| Formula | Symmetry | Functional | Result |
|---|---|---|---|
| Ca2Ti7O16 | No. 148 | r²SCAN+SOC | valence spin splitting 0.00 meV; valence spin splitting coefficient α 0.00 eV Å; conduction spin splitting 0.00 meV; conduction spin splitting coefficient α 0.00 eV Å |
| SiC6N4H8F6 | No. 65 | r²SCAN+rVV10 | electrons per atom (filled shells, Si 3p) 0.6; band centre from the valence band top (filled shells, Si 3p) -5.94 eV; electrons per atom (filled shells, C 2p) 2.8; band centre from the valence band top (filled shells, C 2p) -5.37 eV; electrons per atom (filled shells, N 2p) 3.4; band centre from the valence band top (filled shells, N 2p) -6.93 eV |
| Ni(NO3)2·6H2O | P-1 | r²SCAN+U+rVV10 | mean Bader basin volume (N) 5.5 Å³; mean Bader basin volume (H) 1.7 Å³; mean Bader basin volume (Ni) 8.9 Å³; mean Bader basin volume (O) 15.0 Å³ |
| Ca8N4Se | No. 216 | DFT (r2SCAN) | r2SCAN gap without the coupling 0.98 eV |
| Ba2NiZn4 | No. 139 | DFT (r2SCAN) | volume 27.0 Å³ per atom |
| wurtz-kesterite Li2ZnSnSe4 | - | DFT (r2SCAN) | mean Bader charge (Li) 0.88 e; mean Bader charge (Zn) 0.84 e; mean Bader charge (Sn) 1.32 e; mean Bader charge (Se) -0.98 e |
| Sr2Pt3GaAl4 | No. 115 | DFT (r2SCAN) | shear modulus 26.1 GPa; Young's modulus 71.8 GPa; Poisson ratio 0.37; density 7.80 g/cm³; hydrostatic bulk modulus 94.7 GPa; universal anisotropy index 0.18 |
| Pd5Sb | C2/m | DFT (r2SCAN) | volume 15.9 Å³ per atom |